## SiO2 (amorphous, surface OH: 4.1 nm⁻²), band of the torsion of OH bonded to Si (the lower in wavenumber of 2 such; one mode per cell) at the reacting site after the step O-H* + SiMe3(OEt) → O-SiMe2(OEt)* + CH4, 1.5 nm² cell
DFT (PBEsol) results
remark: not checked against measurements; one small patch, and a learned potential made the glass; the product may have lower forms
IR intensity per cell from the dynamic dipole normal to the surface: 19 km/mol